* Cs2RhPb4 (space group I4/mcm): r²SCAN theoretical VBM–CBM gap 0.00 eV
* Cs2Hg3Te4 (space group Ibam): an optimally tuned hybrid with spin-orbit coupling theoretical VBM–CBM gap 2.09 eV